At the optB88-vdW//rev-vdW-DF2 level, adsorbed CHC on the Ni-terminated (100) surface of δ-Ni2Si (axis setting b < a < c) (A = 1.05 nm²) (remark: not checked against measurements) shows an adlayer formation energy per adsorbate at 6.7/nm², with gaseous CH4 and H2 as reference states of 3.56 eV and an adlayer formation energy per adsorbate at 7.6/nm², with gaseous CH4 and H2 as reference states of 3.61 eV.

At the optB88-vdW//rev-vdW-DF2 level, an adlayer of atomic N on Si-terminated NbSi2(10-12) (1.53 nm² cell) (remark: not checked against measurements; the surface itself rearranges; at best metastable in rev-vdW-DF2) shows a ΔE_f per adsorbate at 12.4 nm^-2 vs. N2(g), mean of -0.89 eV.

At the rev-vdW-DF2 level, an atomic N adlayer on Si-terminated HfSi(210) (b < c < a) (A = 1.07 nm²) (remark: not checked against measurements; the surface itself rearranges; lies above a mixture of thinner and denser layers in rev-vdW-DF2; may be far too high, as forms that rebuild the surface were set aside) shows a ΔE_f per adsorbate at 15.0 nm^-2 vs. N2(g), mean of -1.13 eV.

At the rev-vdW-DF2 level, an adlayer of (CH3)3CN on Mo(111) (1.55 nm² cell) (remark: not checked against measurements; a forced packing, past saturation) shows an adlayer energy of formation normalized per adsorbate, 5.8 adsorbates per nm², reference gases CH4, NH3 and H2 of 3.39 eV.

According to optB88-vdW//rev-vdW-DF2, an adlayer of Me-amd on Ru/Si-terminated CsCl-type RuSi(110) (0.97 nm² cell, Me-amd: N,N'-dimethylacetamidinate) (remark: not checked against measurements; the surface itself rearranges; at best metastable in rev-vdW-DF2; a forced packing, past saturation) has an adlayer energy of formation normalized per adsorbate, 5.1 adsorbates per nm², reference gases CH4, NH3 and H2 of 4.94 eV.

At the r2SCAN+rVV10//rev-vdW-DF2 level, an adlayer of SiF on Ir(111) (1.03 nm² cell) (remark: the surface itself rearranges; at best metastable in rev-vdW-DF2; a forced packing, past saturation) shows an adlayer energy of formation normalized per adsorbate, 15.5 adsorbates per nm², reference gases HF, SiH4 and H2 of -1.98 eV.

At the optB88-vdW//rev-vdW-DF2 level, an adlayer of atomic Cl on Al-terminated RuAl(100) (1.07 nm² cell) (remark: not checked against measurements; the surface itself rearranges; at best metastable in rev-vdW-DF2) shows a ΔE_f per adsorbate at 12.1 nm^-2 vs. Cl2(g), mean of -1.82 eV.

According to rev-vdW-DF2, the NH adlayer on the Si-terminated ZrSi2(021) surface (c < a < b) (A = 0.92 nm²) (remark: not checked against measurements) has an adlayer formation energy per adsorbate at 1.1/nm², with gaseous NH3 and H2 as reference states of -1.02 eV, an adlayer formation energy per adsorbate at 4.4/nm², with gaseous NH3 and H2 as reference states of -0.80 eV and an adlayer formation energy per adsorbate at 6.6/nm², with gaseous NH3 and H2 as reference states of -0.71 eV.

According to rev-vdW-DF2, an acac adlayer on Al/Ni-terminated NiAl(110) (1.64 nm² cell, acac: acetylacetonate) (remark: not checked against measurements; the surface itself rearranges; at best metastable in rev-vdW-DF2; may be far too high, as forms that rebuild the surface were set aside) has an adlayer energy of formation normalized per adsorbate, 4.9 adsorbates per nm², reference gases CH4, H2O and H2 of 5.06 eV.

At the r2SCAN+rVV10//rev-vdW-DF2 level, atomic I overlayer on Si-terminated TiSi2(111), Strukturbericht type C54 (A = 1.36 nm²) (remark: not checked against measurements; the surface itself rearranges) shows a ΔE_f per adsorbate at 6.6 nm^-2 vs. I2(g), mean of -1.26 eV and a ΔE_f per adsorbate at 7.3 nm^-2 vs. I2(g), mean of -1.18 eV.

At the RPBE//rev-vdW-DF2 level, atomic phosphorus adsorbed as a layer on Al-terminated θ-CuAl2(001) (A = 1.46 nm²) (remark: not checked against measurements; the surface itself rearranges; at best metastable in rev-vdW-DF2; may be far too high, as forms that rebuild the surface were set aside) shows an adlayer formation energy per adsorbate at 14.4/nm², with gaseous PH3 and H2 as reference states of -0.03 eV.

According to r2SCAN+rVV10//rev-vdW-DF2, CHC(ads) on Ru(10-15) (A = 1.35 nm²) (remark: the surface itself rearranges) has an adlayer formation energy per adsorbate at 11.1/nm², with gaseous CH4 and H2 as reference states of 2.77 eV.

According to RPBE//rev-vdW-DF2, the CH3O adlayer on the Ni/Si-terminated NiSi(010) surface (b < a < c) (A = 1.16 nm²) (remark: not checked against measurements; the surface itself rearranges; may be far too high, as forms that rebuild the surface were set aside) has an adlayer energy of formation normalized per adsorbate, 10.4 adsorbates per nm², reference gases CH4, H2O and H2 of 1.39 eV.

According to r2SCAN+rVV10//rev-vdW-DF2, an adsorbed layer of SiH3 on Si-terminated Mo3Si(110) (A = 1.35 nm²) (remark: not checked against measurements; at best metastable in rev-vdW-DF2) has an adlayer formation energy per adsorbate at 8.9/nm², with gaseous SiH4 and H2 as reference states of -0.29 eV.

According to rev-vdW-DF2, atomic oxygen adsorbed as a layer on Cu(111) (A = 0.9 nm²) (remark: the surface itself rearranges; at best metastable in rev-vdW-DF2; lies above a mixture of thinner and denser layers in rev-vdW-DF2; may be far too high, as forms that rebuild the surface were set aside) has a ΔE_f per adsorbate at 11.1 nm^-2 vs. O2(g), mean of -1.13 eV.

According to optB88-vdW//rev-vdW-DF2, cyclopentadienyl adsorbates on the Al/Sc-terminated Al3Sc(111) surface (A = 2.03 nm²) (remark: not checked against measurements) has an adlayer formation energy per adsorbate at 0.5/nm², with gaseous CH4 and H2 as reference states of 4.32 eV, an adlayer formation energy per adsorbate at 1.0/nm², with gaseous CH4 and H2 as reference states of 4.35 eV, an adlayer formation energy per adsorbate at 1.5/nm², with gaseous CH4 and H2 as reference states of 4.39 eV, an adlayer formation energy per adsorbate at 2.0/nm², with gaseous CH4 and H2 as reference states of 4.43 eV and an adlayer formation energy per adsorbate at 2.5/nm², with gaseous CH4 and H2 as reference states of 4.49 eV.

According to RPBE//rev-vdW-DF2, a C5H5 adsorbate layer on the tungsten (110) surface (A = 1.14 nm²) (remark: not checked against measurements) has an adlayer formation energy per adsorbate at 0.9/nm², with gaseous CH4 and H2 as reference states of 5.33 eV, an adlayer formation energy per adsorbate at 1.8/nm², with gaseous CH4 and H2 as reference states of 5.39 eV and an adlayer formation energy per adsorbate at 3.5/nm², with gaseous CH4 and H2 as reference states of 5.61 eV.

At the RPBE//rev-vdW-DF2 level, an adsorbed layer of NH2 on Al-terminated Al3Ta(110) (A = 1.4 nm²) (remark: not checked against measurements; the surface itself rearranges) shows an adlayer formation energy per adsorbate at 8.6/nm², with gaseous NH3 and H2 as reference states of -0.40 eV, an adlayer formation energy per adsorbate at 11.5/nm², with gaseous NH3 and H2 as reference states of -0.26 eV and an adlayer formation energy per adsorbate at 12.9/nm², with gaseous NH3 and H2 as reference states of -0.16 eV.

According to RPBE//rev-vdW-DF2, an adsorbed layer of OH on Al-terminated Al3Ti(110) (A = 1.4 nm²) (remark: not checked against measurements) has an adlayer formation energy per adsorbate at 0.7/nm², with gaseous H2O and H2 as reference states of -0.93 eV.

At the r2SCAN+rVV10//rev-vdW-DF2 level, an adlayer of atomic Br on Si-terminated hexagonal MoSi2(10-11) (1.07 nm² cell) (remark: not checked against measurements; the surface itself rearranges; may be far too high, as forms that rebuild the surface were set aside) shows a ΔE_f per adsorbate at 11.2 nm^-2 vs. Br2(g), mean of -1.24 eV.

At the optB88-vdW//rev-vdW-DF2 level, an adsorbed layer of SiH3 on Si-terminated Mo5Si3(110) (A = 1.01 nm²) (remark: not checked against measurements) shows an adlayer formation energy per adsorbate at 8.0/nm², with gaseous SiH4 and H2 as reference states of -0.44 eV and an adlayer formation energy per adsorbate at 9.0/nm², with gaseous SiH4 and H2 as reference states of -0.27 eV.

At the optB88-vdW//rev-vdW-DF2 level, MeC(NMe)2 adsorbed on the Al/Co-terminated CoAl(110) surface (0.91 nm² cell, Me-amd: N,N'-dimethylacetamidinate) (remark: not checked against measurements) shows an adlayer energy of formation normalized per adsorbate, 1.1 adsorbates per nm², reference gases CH4, NH3 and H2 of 2.75 eV, an adlayer energy of formation normalized per adsorbate, 2.2 adsorbates per nm², reference gases CH4, NH3 and H2 of 2.71 eV, an adlayer energy of formation normalized per adsorbate, 3.3 adsorbates per nm², reference gases CH4, NH3 and H2 of 2.97 eV and an adlayer energy of formation normalized per adsorbate, 4.4 adsorbates per nm², reference gases CH4, NH3 and H2 of 3.62 eV.

According to r2SCAN+rVV10//rev-vdW-DF2, an adlayer of atomic O on Si-terminated IrSi(011) (axes b < a < c) (A = 1.57 nm²) (remark: not checked against measurements; the surface itself rearranges; at best metastable in rev-vdW-DF2; may be far too high, as forms that rebuild the surface were set aside) has a ΔE_f per adsorbate at 12.7 nm^-2 vs. O2(g), mean of -2.52 eV, a ΔE_f per adsorbate at 13.3 nm^-2 vs. O2(g), mean of -2.51 eV and a ΔE_f per adsorbate at 15.3 nm^-2 vs. O2(g), mean of -2.11 eV.

According to rev-vdW-DF2, CH3C* on Hf/N-terminated HfN(100) (A = 1.03 nm²) (remark: not checked against measurements; the program warned about an electronic state) has an adlayer formation energy per adsorbate at 1.0/nm², with gaseous CH4 and H2 as reference states of 2.75 eV, an adlayer formation energy per adsorbate at 1.9/nm², with gaseous CH4 and H2 as reference states of 2.72 eV, an adlayer formation energy per adsorbate at 2.9/nm², with gaseous CH4 and H2 as reference states of 2.71 eV, an adlayer formation energy per adsorbate at 3.9/nm², with gaseous CH4 and H2 as reference states of 2.70 eV, an adlayer formation energy per adsorbate at 4.9/nm², with gaseous CH4 and H2 as reference states of 2.73 eV and an adlayer formation energy per adsorbate at 5.8/nm², with gaseous CH4 and H2 as reference states of 2.76 eV.